| crystal | symmetry | case | method | remark | substitution energy E_sub [eV] |
|---|---|---|---|---|---|
| As3Ba2Pd4Zn | P-4m2, no. 115 | point defect Pt_Pd (site 2 of 3), 1 in 16 | SevenNet-l3i5 (machine-learned potential) | doubtful: the cells may differ in a second way, such as a distortion that only some of them made, so their differences needn't come from the stated change | 0.01 |
| CaSi3 | I4/mmm, no. 139 | point defect Mg_Ca (17-fold site), 1 in 16 | hybrid DFT (HSE06) | doubtful: it includes the strain energy of another functional's geometry | 1.76 |
| NbW4Mo | C2/m | Zr substituting for W (next to 2 Mo, 1 Nb and 5 W), 1 in 24 | SOGGA | doubtful: it includes the strain energy of another functional's geometry | 0.36 |
| LiNi2P2 | I4/mmm, no. 139 | point defect Mg_Li, 1 in 5 | mBEEF | doubtful: it includes the strain energy of another functional's geometry | 0.18 |
| HfIr2Sc | P4/mmm, no. 123 | point defect Ta_Sc, 1 in 8 | r2SCAN-L | doubtful: it includes the strain energy of another functional's geometry | 1.76 |
| cubic Al3Ti | - | point defect In_Ti, 1 in 8 | BEEF-vdW | - | 3.10 |
| P2SrZn2 | P-3m1, no. 164 | point defect Cu_Zn, 1 in 12 | DFT (r2SCAN) | - | 0.90 |
| NiZn6 | Cmcm | Cd substituting for Zn (next to 2 Ni and 7 Zn), 1 in 24 | DFT (r2SCAN) | - | 0.19 |
| Al3Ru | P42/mnm, no. 136 | point defect Si_Al (9-fold site), 1 in 24 | DFT (r2SCAN) | - | 0.55 |
| Cu2SSe2Si | Cmc21, no. 36 | point defect Al_Si, 1 in 6 | hybrid DFT (HSE06) | doubtful: it includes the strain energy of another functional's geometry | -0.81 |
| 3R beta-CuCNS | R3m | Ni substituting for Cu, 1 in 8 | DFT (r2SCAN) | - | 0.50 |
| GeSiSn2 | Pm, no. 6 | point defect Bi_Sn (site 4 of 6), 1 in 12 | hybrid DFT (HSE06) | doubtful: it includes the strain energy of another functional's geometry | 0.83 |
| GeRh2Zn | P4/mmm, no. 123 | point defect Ir_Rh, 1 in 16 | hybrid DFT (HSE06) | - | 0.73 |
| rhombohedral BaBiO3 | R-3 | Sr substituting for Bi (site 2 of 2), 1 in 8 | PET-OMat-S (machine-learned potential) | - | -2.63 |
| Cr2W | Fd-3m, no. 227 | point defect Ni_Cr, 1 in 16 | SevenNet-0 (machine-learned potential) | - | -0.19 |
| Ca3InNa3P4 | P63mc, no. 186 | point defect Sr_Na, 1 in 12 | DFT (PBEsol) | - | -0.29 |
| Ga3N2Y7 | P2/m, no. 10 | point defect Cd_Ga (16-fold site), 1 in 6 | hybrid DFT (HSE06) | - | 0.60 |
| Cu6In6La | C2/m, no. 12 | point defect Pb_In (site 2 of 3), 1 in 12 | r2SCAN+rVV10 | - | 0.74 |
| GaLa2Rh4Sn3 | C222, no. 21 | point defect Pb_Sn (4-fold site), 1 in 9 | DFT (PBEsol) | - | 0.99 |
| monoclinic LaNbO4 | - | point defect Pb_Nb, 1 in 4 | DFT (r2SCAN) | doubtful: it includes the strain energy of another functional's geometry | 9.61 |
| CuMn2S4 | I41/amd | Co substituting for Mn, 1 in 8 | DFT (PBEsol) | - | 0.44 |
| Al4Cu2IrNi | Cmm2, no. 35 | point defect Pt_Ir, 1 in 4 | DFT (r2SCAN) | - | 0.17 |
| fergusonite NbO4Y | - | point defect Lu_Y, 1 in 4 | DFT (r2SCAN) | - | 0.29 |
| Ag2Sr5Zn | Fmmm, no. 69 | point defect Y_Sr (9-fold site), 1 in 20 | SevenNet-0 (machine-learned potential) | - | 0.39 |
| AsBBa2Pd6 | R-3m, no. 166 | point defect P_B, 1 in 4 | DFT (PBEsol) | - | -1.11 |
| Ca3PdZn8 | C2/m, no. 12 | point defect Na_Ca (16-fold site), 1 in 9 | DFT (r2SCAN) | - | 0.75 |
| AlTaTiW | F-43m, no. 216 | point defect Nb_Ti, 1 in 8 | optB88-vdW | doubtful: it includes the strain energy of another functional's geometry | 0.71 |
| C2GaSTi4 | P-6m2, no. 187 | point defect Hg_Ga, 1 in 4 | vdW-DF2 | doubtful: it includes the strain energy of another functional's geometry | 0.54 |
| Au3CuSn4 | P-3m1, no. 164 | point defect Bi_Sn (site 1 of 4), 1 in 24 | DFT (r2SCAN) | - | 0.33 |
| AsTa | I41md, no. 109 | point defect Hf_Ta, 1 in 18 | rev-vdW-DF2 | doubtful: it includes the strain energy of another functional's geometry | -0.87 |
| Al2As4BGa | R3m, no. 160 | point defect Sn_Ga, 1 in 4 | hybrid DFT (HSE06) | doubtful: it includes the strain energy of another functional's geometry | 2.11 |
| CoRuTaZn | F-43m, no. 216 | point defect Pt_Ru, 1 in 8 | DFT (PBEsol) | - | -0.10 |